Calculated properties

[r2SCAN] protactinium iron phosphide PaFe₄P₁₂ (Im-3, no. 204): computed band gap = 0.17 eV
[r2SCAN] Cr4InAlC2 (P-6m2): volume = 12.7 Å³ per atom
[r2SCAN+rVV10] C₆H₁₆F₄N₂Si (P2₁, no. 4): elastic constant (C11) = 35.1 GPa, elastic constant (C12) = 7.4 GPa, elastic constant (C13) = 7.3 GPa, elastic constant (C22) = 29.0 GPa, elastic constant (C23) = 9.9 GPa, elastic constant (C33) = 23.8 GPa
[r2SCAN] Cr-Ru-Ir compound CrRuIr₂ (P4/mmm, no. 123): quadrupole coupling size (Ru) = 20.3 MHz, highest NQR line (Ru) = 6.08 MHz
[r2SCAN] ordered NiGa₀.₅Al₁.₅ (P-4m2, no. 115): states at the Fermi level per eV per atom of its element (Ni 3d) = 0.36, states at the Fermi level per eV per atom of its element (Ga 4s) = 0.043, states at the Fermi level per eV per atom of its element (Ga 4p) = 0.38, states at the Fermi level per eV per atom of its element (Al 3p) = 0.34
[r2SCAN] Rh-Ir-Cu compound Rh₄Ir₃Cu (C2/m, no. 12): resistivity times mean free path along worst axis = 11.1 ×10⁻¹⁶ Ω m²
[r2SCAN] ordered CaPt₂Ge₀.₅Si₁.₅ (P-4m2, no. 115): states at the Fermi level = 0.39 per eV per atom
[r2SCAN] potassium platinum hydride K₃PtH₅ (P4/mbm, no. 127): mean Bader charge (K) = 0.80 e, mean Bader charge (Pt) = -0.23 e, mean Bader charge (H) = -0.44 e
[r2SCAN+U] MnInTeO₆ (Pc, no. 7): elastic constant (C46) = -20.8 GPa
[r2SCAN+rVV10] barium gallium antimonide Ba₃GaSb₃ (Cmce, no. 64): energy of formation = -1.12 eV per atom
[r2SCAN] silver zirconium nitride AgZr₆N₄ (Cmcm, no. 63): colour CIELAB (L*) = 79, colour CIELAB (a*) = 0.00, colour CIELAB (b*) = 6, colour CIELAB (C*) = 6
[r2SCAN+rVV10] holmium indium tin chloride HoInSnCl₆ (P312, no. 149): electron mass (in the ab plane) = 1.6 m_e, electron mass (along c) = 1.4 m_e